Simulation summary

- Sn5Ge4Si in Cm, neutral vacancy on the tin sublattice (site 2 of 5), vs. pure elements, 30 atoms/cell: HSE06 hybrid DFT (remark: doubtful: it includes the strain energy of another functional's geometry) defect formation energy 2.11 eV